Q: What does r2SCAN give for Sr7ZrSi6O21 in R-3?
A: The 4d-projected electron count per Zr site in the occupied bands is 1.7, the centre of gravity of the occupied Zr 4d states with respect to the top of the valence band is -3.60 eV, the 3p-projected electron count per Si site in the occupied bands is 0.9, the centre of gravity of the occupied Si 3p states with respect to the top of the valence band is -3.58 eV, the 2p-projected electron count per O site in the occupied bands is 5.2 and the centre of gravity of the occupied O 2p states with respect to the top of the valence band is -2.03 eV.

Task: estimate the r2SCAN+rVV10 result for potassium thallium cerium sulfide (K2TlCeS4) in P2/m.
Answer: g(E_F) 0.75 per eV per atom